Computed values

compound	method	remark	adatom–W bond length (shortest) at the lowest-barrier diffusion transition state [Å]	elevation above the unadsorbed surface's outermost atom at the activated state of the easiest hop [Å]	net atomic charge from Bader analysis at the saddle of the easiest hop [e]	absolute Hirshfeld spin moment of the adatom at the saddle point of the easiest hop [μ_B]
isolated Cu adatom on W(110) whose top layer contains Ir at a fraction of 1/4	r2SCAN+rVV10	the added element's arrangement is assumed	2.47	2.02	-0.15	0.00